Calculated properties

[r2SCAN+D3(BJ)-ATM] TiV₂O₅ (space group Cmcm, orthorhombic), (001) surface plane, 4.9 Å film: magnetization M = 0.50 μ_B/atom
[LDA] ScMnGe (space group P4/nmm), (001) surface, 6.7 Å film: magnetization M = 0.67 μ_B/atom
[r2SCAN+rVV10] Al₅Ni₂Co₂Ir (space group P4mm, tetragonal), (110) surface plane, 8.2 Å film: magnetization M = 0.14 μ_B/atom
[PBEsol] WMn2Ga (space group P4/mmm): magnetization M = 0.15 μ_B/atom
[PBEsol] Ru₄CaBa₃O₁₂ (space group Amm2, orthorhombic) (remark: doubtful): magnetization M = 0.33 μ_B/atom
[GAM] Co₂Ir (space group C2/m, monoclinic), (001) surface plane, 11.6 Å film: magnetization M = 1.55 μ_B/atom
[HSE06] MnPd2In (space group Fm-3m), (110) surface, 6.7 Å film: magnetization M = 1.19 μ_B/atom
[HSE06] Nb₂YB₆, thin film exposing the (101̄0) face, about 14 Å thick ({11-20} on the underlying hexagonal axes), with Cr for the outermost Nb: magnetization M = 0.22 μ_B/atom
[BLYP] Al₃Rh₂Mn (space group P4/mmm, tetragonal): magnetization M = 0.27 μ_B/atom
[HSE12s] Pt₃Co₂ (space group I4/mmm, tetragonal), (110) surface plane, 5.7 Å film: magnetization M = 1.23 μ_B/atom
[HSE06+D3(BJ)] VZr₂Se₆ (space group R3̄, rhombohedral), nanosheet, 2 layers: magnetization M = 0.11 μ_B/atom
[AM05] NiPdCo₄ (space group Amm2, orthorhombic): magnetization M = 1.27 μ_B/atom
[GAM] Cu₃Ag₂Co (space group P3̄m1, trigonal), (101̄0) surface plane, 9.2 Å film: magnetization M = 0.30 μ_B/atom
[rVV10] VZrHfS₆ (space group P312, trigonal), nanosheet, 2 layers: magnetization M = 0.11 μ_B/atom
[r2SCAN] NiSr₂O₃Cl, thin film exposing the (100) face, about 8 Å thick: magnetization M = 0.14 μ_B/atom
[PBEsol] CrRh8, (100) film, about 8 Å thick ({110} on the underlying cubic axes), with Au for the outermost Rh: magnetization M = 0.01 μ_B/atom
[PBEsol] V₂O₃ (space group R3̄, rhombohedral), (112̄0) surface plane, 9.5 Å film: magnetization M = 0.29 μ_B/atom
[LDA] Co₅Cr, thin film exposing the (100) face, about 7 Å thick ({110} on the underlying cubic axes), with Fe for the outermost Co (remark: doubtful): magnetization M = 1.12 μ_B/atom
[HSE06] MnGaGe (space group I4/mmm), (001) surface, 17.2 Å film: magnetization M = 1.11 μ_B/atom
[HSE06] V₃SrO₈ (space group C2/m, monoclinic), (110) surface plane, 14.0 Å film: magnetization M = 0.08 μ_B/atom
[PBEsol] Fe₂Ru₂V₃, thin film exposing the (0001) face, about 12 Å thick (on the ordered crystal's own axes) (remark: doubtful): magnetization M = 0.31 μ_B/atom
[r2SCAN] AlCo₃Sc₂, thin film exposing the (101̄0) face, about 9 Å thick (on the ordered crystal's own axes), with Ir for the outermost Co: magnetization M = 0.48 μ_B/atom
[HSEsol] CrCoAs₂ (space group Pmn2₁, orthorhombic), (100) surface plane, 3.5 Å film: magnetization M = 1.25 μ_B/atom
[r2SCAN] FeMgF₄ (space group C2/c, monoclinic): magnetization M = 0.67 μ_B/atom
[PBEsol] TiTbSi (space group P4/nmm, tetragonal): magnetization M = 2.05 μ_B/atom
[r2SCAN] Pt₂Fe₂V, thin film exposing the (001) face, about 8 Å thick ({110} on the underlying tetragonal axes), with Ni for the outermost Pt (remark: doubtful): magnetization M = 0.90 μ_B/atom
[r2SCAN+rVV10] MnCuBaSe₃ (space group Cmcm, orthorhombic), (110) surface plane, 7.6 Å film: magnetization M = 0.67 μ_B/atom
[PBEsol] CrTlBF₆ (space group P1, triclinic): magnetization M = 0.44 μ_B/atom
[PBEsol+U] PuRb₂Cl₆ (space group P3̄m1, trigonal): magnetization M = 0.44 μ_B/atom
[LDA] Pd₂UGe₂ (space group I4/mmm, tetragonal), (100) surface plane, 4.1 Å film (remark: not the ground state): magnetization M = 0.50 μ_B/atom
[PBEsol] Ga₃MnCa₃Ge₂ (space group P6̄2m, hexagonal), (101̄0) surface plane, 12.0 Å film: magnetization M = 0.38 μ_B/atom
[PBEsol] AmOCl (space group P4/nmm, tetragonal), (101) surface plane, 10.2 Å film: magnetization M = 2.00 μ_B/atom